compound & case & method & remark & result \\
\hline
gas-phase protolysis Rh(Me-amd)(CO)2 + HI → RhI(CO)2 + HMe-amd & HMe-amd: N,N'-dimethylacetamidine, Me-amd: N,N'-dimethylacetamidinate & r2SCAN-D4//ωB97X-D3(BJ) & the same calculation in ωB97M-V missed its lab check on transition metals' reaction enthalpies & H(products) − H(reactants) at 298 K 23.8 kJ/mol \\
bare (0001) face of ruthenium & RuO4 adsorbed on a full inhibitor layer of trichloro(propyl)silane (bound by Si(nPr)Cl3 → SiC3H7Cl* + 2 Cl*; 1.3 per nm²), cell footprint 1.57 nm² & optB88-vdW//r2SCAN+rVV10 & not checked against measurements & molecular ΔE_ads (negative for binding) -4.16 eV \\